Simulation summary

compound, symmetry, case, functional, result, experiment
half-Heusler PdYSb, F-43m, Ge_Sb, HSE06, transition level above valence band (0/-1) 0.01 eV; transition level below conduction band (0/-1) 0.42 eV, -
ZnO (zinc oxide), P63mc, "(10-10)-oriented surface, ZnO-terminated, with Zn2O2 beneath, from the bulk band edges", HSE06, electron affinity 4.4 eV, "ZnO (wurtzite, P63mc): electron affinity = 4.57 eV (298 K)"
Ta2S3, P21/m, "(10-2) surface, ending in S over Ta (out of TaS) and S and, on the other side, ending in S (out of TaS) over Ta, S, Ta, TaS and S", r2SCAN, mean surface energy 0.71 J/m²; mean tensile surface stress averaged over directions 0.5 N/m, -
Ca4Bi2O, I4/mmm, "Bi on O's site, in the growth that favours it most", r2SCAN+rVV10 with HSE06 band edges, formation energy with Fermi level at valence band top (charge +3) 2.47 eV; formation energy with Fermi level at valence band top (charge +2) 3.01 eV; formation energy with Fermi level at valence band top (charge 0) 4.00 eV; formation energy with Fermi level at valence band top (charge -1) 5.04 eV, -